Formula & Symmetry & Case & Functional & Remark & Result \\
\hline
Al5Zn2Sr(100) & Immm & 10.4 Å thick film & r²SCAN & - & calculated electronic band gap 0.0 eV \\
ZnNi2Ca2 & Immm & - & r2SCAN+rVV10 & - & heat of formation -0.2 eV/atom \\
Sn2GaIn & P4/mmm & - & GGA-PBEsol & doubtful: the k-mesh, or the interpolation on it, may be too coarse & mean density of states in a window of roughly ±0.4 eV centred on E_F 0.402 states/eV per atom \\
Al2Ru3TaTi4(110) & P4mm & 8.5 Å thick film & r²SCAN & - & mean distance to the closest neighbouring atom 2.596 angstrom; film thickness (nucleus to nucleus) 6.745 angstrom; min. internuclear distance 2.468 angstrom \\